{"compound": "cobalt aluminide", "space_group": "R-3m", "system": "-1% equibiaxial strain in (0001)", "method": "MEAM (force field)", "average volume per atom [Å³ per atom]": 13.2}
{"compound": "ZrCrN2", "space_group": "P4/mmm", "method": "PBE", "average volume per atom [Å³ per atom]": 10.9}